First-principles data

[ωB97M-V] gas-phase reaction InI3 + HF → InFI2 + HI (remark: not checked against measurements; the saddle lies below the separated products; the barrier from the reactants' complex may be much higher): activation enthalpy at 298 K (one step, from separated reactants) = 44.7 kJ/mol, Gibbs energy of activation at 298 K and 1 bar (one step, from separated reactants) = 83 kJ/mol, Gibbs energy of activation at 500 K and 1 bar (one step, from separated reactants) = 110 kJ/mol, Gibbs energy of activation at 700 K and 1 bar (one step, from separated reactants) = 137 kJ/mol, activation entropy at 298 K and 1 bar (one step, from separated reactants) = -128 J/(mol K)
[ωB97M(2)//PBE0-D3(BJ)] the gas-phase reaction V(NHtBu)4 → V(NH2)(NHtBu)3 + Me2C=CH2 (remark: not checked against measurements): activation enthalpy at 298 K (one step) = 289.2 kJ/mol
[r2SCAN-D4//PBE0-D3(BJ)] the gas-phase reaction TaCl4(OiPr) → TaCl4(OH) + propene (remark: not checked against measurements): activation enthalpy at 298 K (one step) = 150.5 kJ/mol
[r2SCAN-D4//PBE0-D3(BJ)] gas-phase reaction Y(NMe2)3 + NH3 → Y(NH2)(NMe2)2 + HNMe2 (remark: not checked against measurements; the saddle lies below the separated products; the reactants first form a complex; the barrier from the reactants' complex may be much higher): activation enthalpy at 298 K (one step, from separated reactants) = -64.6 kJ/mol
[PBE0-D3(BJ)//ωB97X-D3(BJ)] the gas-phase oxygen transfer MoO2F2 + CO → MoOF2 + CO2 (remark: the same calculation in ωB97M-V missed its lab check on activation energies): activation enthalpy at 298 K (from separated reactants, triplet path) = 268.2 kJ/mol
[ωB97M(2)//PBE0-D3(BJ)] gas-phase reaction SbH2(NiPr2) → SbH2(NHiPr) + propene (remark: not checked against measurements): activation enthalpy at 298 K (one step) = 262.9 kJ/mol
[PBE0-D3(BJ)] gas-phase reaction MoO2I2 + SiH4 → MoO2HI + SiH3I (remark: not checked against measurements): activation enthalpy at 298 K (one step, from separated reactants) = 100.2 kJ/mol, activation entropy at 298 K and 1 bar (one step, from separated reactants) = -134 J/(mol K)
[ωB97M(2)//PBE0-D3(BJ)] gas-phase reaction GeH3(OiPr) → GeH4 + Me2CO (remark: not checked against measurements): activation enthalpy at 298 K (one step) = 261.5 kJ/mol
[ωB97M-V//PBE0-D3(BJ)] gas-phase reaction GaH2Et → GaH3 + C2H4 (remark: this method missed its lab check): activation enthalpy at 298 K (one step) = 136.9 kJ/mol, Gibbs energy of activation at 298 K and 1 bar (one step) = 143 kJ/mol, Gibbs energy of activation at 500 K and 1 bar (one step) = 147 kJ/mol, Gibbs energy of activation at 700 K and 1 bar (one step) = 150 kJ/mol
[r2SCAN-D4//ωB97X-D3(BJ)] gas-phase reaction MoO2Br2 + cyclo[OSiH2OSiH2OSiH2] → MoO2(OSiH2OSiH2OSiH2Br)Br, second reactant: a molecular model of a siloxane ring of three Si; surface modeled: silica (remark: not checked against measurements): activation enthalpy at 298 K (from separated reactants, singlet path) = 87.1 kJ/mol
[PBE0-D3(BJ)] gas-phase reaction SbH2(NiPr2) → SbH3 + iPrN=CMe2 (remark: not checked against measurements): activation enthalpy at 298 K (one step) = 246.4 kJ/mol, activation entropy at 298 K and 1 bar (one step) = -7 J/(mol K)
[r2SCAN-D4//ωB97X-D3(BJ)] gas-phase oxygen transfer Ir(acac) + N2O → IrO(acac) + N2, acac: acetylacetonate (remark: the same calculation in ωB97M-V missed its lab check on activation energies; strong spin-orbit coupling is left out): activation enthalpy at 298 K (from separated reactants, singlet path) = -92.3 kJ/mol
[PBE0-D3(BJ)//ωB97X-D3(BJ)] the gas-phase reaction Al(CH3CH(CH3)O)(CH3)2 + Si(NH2)4 → Al(NHSi(NH2)3)(CH3)2 + CH3CH(CH3)OH, second reactant: a molecular model of an amino group; surface modeled: silicon nitride (remark: not checked against measurements; the saddle lies below the separated products): activation enthalpy at 298 K (from separated reactants, singlet path) = -42.8 kJ/mol
[PBE0-D3(BJ)//ωB97X-D3(BJ)] vapor-phase conversion of InCl3 and SiH3 into InCl2 and SiH3Cl by an abstraction mechanism (remark: the same calculation in ωB97M-V missed its lab check on activation energies): activation enthalpy at 298 K (from separated reactants, doublet path) = -38.2 kJ/mol
[ωB97M(2)//PBE0-D3(BJ)] gas-phase reaction Ta(NtBu)(NEt2)3 + H2O → Ta(NtBu)(NEt2)2(OH) + HNEt2 (remark: not checked against measurements; the reactants first form a complex; the barrier from the reactants' complex may be much higher): activation enthalpy at 298 K (one step, from separated reactants) = -7.6 kJ/mol
[PBE0-D3(BJ)] gas-phase reaction B(OEt)3 → BH(OEt)2 + MeCHO (remark: not checked against measurements): activation enthalpy at 298 K (one step) = 278.3 kJ/mol, activation entropy at 298 K and 1 bar (one step) = 10 J/(mol K)
[PW6B95-D3(BJ)//ωB97X-D3(BJ)] the gas-phase ligand exchange In(CH3)3 + SiCl4 → In(CH3)2Cl + SiCl3CH3 (remark: not checked against measurements): activation enthalpy at 298 K (from separated reactants, singlet path) = 87.7 kJ/mol
[r2SCAN-D4//ωB97X-D3(BJ)] gas-phase CH3OH oxidative addition to the (acac)Rh fragment giving (acac)RhH(CH3O), acac: acetylacetonate (remark: the same calculation in ωB97M-V missed its lab check on activation energies; a ground state's spin is unsure): activation enthalpy at 298 K (from separated reactants, singlet path) = -73.6 kJ/mol
[CCSD(T)//PBE0-D3(BJ)] the gas-phase reaction Mg(EtCp)2 + H2O → Mg(EtCp)(OH) + EtCpH (remark: not checked against measurements; the saddle lies below the separated products; the barrier from the reactants' complex may be much higher): activation enthalpy at 298 K (one step, from separated reactants) = 18.8 kJ/mol
[CCSD(T)//ωB97X-D3(BJ)] the gas-phase abstraction SiCl4 + H → SiCl3 + HCl (remark: the same calculation in ωB97M-V missed its lab check on activation energies): activation enthalpy at 298 K (from separated reactants, doublet path) = 84.3 kJ/mol
[ωB97M(2)//PBE0-D3(BJ)] the gas-phase reaction SiH3(OEt) → SiH3(OH) + C2H4 (remark: not checked against measurements): activation enthalpy at 298 K (one step) = 264.3 kJ/mol
[ωB97M-V//ωB97X-D3(BJ)] vapor-phase conversion of MoCl4 and SiH3 into MoCl3 and SiH3Cl by an abstraction mechanism (remark: this method missed its lab check on activation energies): activation enthalpy at 298 K (from separated reactants, quartet path) = -54.7 kJ/mol
[PBE0-D3(BJ)//ωB97X-D3(BJ)] gas-phase conversion of WF6 to W(CH3O)F5 via protonolysis by CH3OH with release of HF (remark: the same calculation in ωB97M-V missed its lab check on activation energies): activation enthalpy at 298 K (from separated reactants, singlet path) = 52.5 kJ/mol
[CCSD(T)//PBE0-D3(BJ)] gas-phase reaction PdCp(allyl) + H2 → PdCpH + propene (remark: not checked against measurements; the saddle lies below the separated products; oxidative addition wasn't searched): activation enthalpy at 298 K (one step, from separated reactants) = 132.8 kJ/mol